DFT results

With TASK, we obtain for monoclinic Ga2AlAsSe3 (space group Cm) (remark: doubtful) a harmonic mean of the directional hole effective masses of 0.814 m0.